According to r²SCAN+U, Hg2Ni2OF6 (Fd-3m, cubic) (T/K = 600) has a third-order force as a percentage of the second-order force for classical thermal displacements of 28, a 4ph percentage of the scattering rate of heat-carrying modes of 20 and a wave-like tunneling share of κ_L in percent of 35. According to r²SCAN+rVV10, 3R-Lu2CCl2 (T/K = 600) has a third-order force as a percentage of the second-order force for classical thermal displacements of 23, a 4ph percentage of the scattering rate of heat-carrying modes of 9 and a wave-like tunneling share of κ_L in percent of 2. At the r²SCAN+rVV10 level, Sn4SeS5 (C2/m) (at 300 K) shows a third-order force as a percentage of the second-order force for classical thermal displacements of 22, a 4ph percentage of the scattering rate of heat-carrying modes of 7 and a wave-like tunneling share of κ_L in percent of 13. According to r²SCAN+U, Ca3Mo2O7 (Cc, monoclinic) (T/K = 300) has a third-order force as a percentage of the second-order force for classical thermal displacements of 16, a 4ph percentage of the scattering rate of heat-carrying modes of 5 and a wave-like tunneling share of κ_L in percent of 13. According to DFT-r2SCAN, K3BiO4 (P-1, triclinic) (T/K = 300) has a third-order force as a percentage of the second-order force for classical thermal displacements of 20, a 4ph percentage of the scattering rate of heat-carrying modes of 17 and a wave-like tunneling share of κ_L in percent of 25. At the DFT-r2SCAN level, BaRhF5 (P2_12_12_1, orthorhombic) (T/K = 600) shows a third-order force as a percentage of the second-order force for classical thermal displacements of 27, a 4ph percentage of the scattering rate of heat-carrying modes of 20 and a wave-like tunneling share of κ_L in percent of 47. At the DFT-r2SCAN level, Sr2BN2F (Pnma, orthorhombic) (T/K = 600) shows a third-order force as a percentage of the second-order force for classical thermal displacements of 25, a 4ph percentage of the scattering rate of heat-carrying modes of 29 and a wave-like tunneling share of κ_L in percent of 27. At the r²SCAN+U level, Mn2VO3(PO4) (Cm, monoclinic) (T/K = 300) shows a third-order force as a percentage of the second-order force for classical thermal displacements of 14, a 4ph percentage of the scattering rate of heat-carrying modes of 19 and a wave-like tunneling share of κ_L in percent of 15. At the r²SCAN+U level, Sr2FeO3Cl (P4/nmm, tetragonal) (T/K = 300) shows a third-order force as a percentage of the second-order force for classical thermal displacements of 16, a 4ph percentage of the scattering rate of heat-carrying modes of 12 and a wave-like tunneling share of κ_L in percent of 8. At the DFT-r2SCAN level, MgZn4S5 (P3m1, trigonal) (T/K = 600) shows a third-order force as a percentage of the second-order force for classical thermal displacements of 29 and a 4ph percentage of the scattering rate of heat-carrying modes of 21. According to DFT-r2SCAN, Tb2OS2 (P21/c) (at 300 K) has a third-order force as a percentage of the second-order force for classical thermal displacements of 16, a 4ph percentage of the scattering rate of heat-carrying modes of 4 and a wave-like tunneling share of κ_L in percent of 6. At the DFT-r2SCAN level, La6FeGe2S14 (P3, trigonal) (T/K = 300) shows a third-order force as a percentage of the second-order force for classical thermal displacements of 17, a 4ph percentage of the scattering rate of heat-carrying modes of 18 and a wave-like tunneling share of κ_L in percent of 34. According to DFT-r2SCAN, Cu3TaTe2S2 (Cmm2) (at 300 K) has a third-order force as a percentage of the second-order force for classical thermal displacements of 19, a 4ph percentage of the scattering rate of heat-carrying modes of 10 and a wave-like tunneling share of κ_L in percent of 1. According to DFT-r2SCAN, Ca2AgCuF8 (P-1) (at 300 K) has a third-order force as a percentage of the second-order force for classical thermal displacements of 21, a 4ph percentage of the scattering rate of heat-carrying modes of 11 and a wave-like tunneling share of κ_L in percent of 18. According to DFT-r2SCAN, PdCrO4 (Cmmm) (at 300 K) has a third-order force as a percentage of the second-order force for classical thermal displacements of 12, a 4ph percentage of the scattering rate of heat-carrying modes of 4 and a wave-like tunneling share of κ_L in percent of 1. At the r²SCAN+U level, Ca2AlCrO5 (Ima2, orthorhombic) (T/K = 600) shows a third-order force as a percentage of the second-order force for classical thermal displacements of 21, a 4ph percentage of the scattering rate of heat-carrying modes of 20 and a wave-like tunneling share of κ_L in percent of 33.